DFT results

Cs2RbScF6 (space group Fm-3m) / GGA-PBEsol / volume 20.2 Å³ per atom
orthorhombic Zn$_{2}$CdTe$_{3}$ (space group Imm2, #44) / HSE / volume 31.0 Å³ per atom
rhombohedral Zn$_{4}$Sc$_{2}$YMg (space group R$\bar{3}$m, #166) / GGA-PBEsol / volume 18.7 Å³ per atom
Ta4C2SbAs (space group P-6m2) / SevenNet-0 (machine-learned potential) / volume 15.2 Å³ per atom